{"compound": "In3PAsBi", "space_group": "Pm", "method": "MACE-MPA-0 (machine-learned potential)", "formation energy per atom [eV/atom]": -0.10}
{"compound": "hexagonal ZnSiN2", "space_group": "P-6m2, #187", "method": "LDA", "formation energy per atom [eV/atom]": 0.08}
{"compound": "HgCdSe2", "space_group": "P3m1", "method": "WC", "formation energy per atom [eV/atom]": -0.36}
{"compound": "monoclinic In2Si2O7", "space_group": "C2/m, #12", "method": "SevenNet-l3i5 (machine-learned potential)", "formation energy per atom [eV/atom]": -2.25}
{"compound": "hexagonal SiC", "space_group": "P63/mmc, #194", "method": "PBEsol", "formation energy per atom [eV/atom]": 0.44, "experimental value": "SiC (phase not stated): formation enthalpy -66.98 kJ/mol, or -0.3471 eV/atom (298 K)"}
{"compound": "orthorhombic BaCa2Mn2O7", "space_group": "Cmcm, #63", "method": "PBE+U", "formation energy per atom [eV/atom]": -2.60}
{"compound": "hexagonal InC6", "space_group": "P6/mmm, #191", "method": "PET-OMat-S (machine-learned potential)", "formation energy per atom [eV/atom]": 0.06}
{"compound": "cubic VMn", "space_group": "Pm-3m, #221", "method": "PBEsol", "formation energy per atom [eV/atom]": -0.32}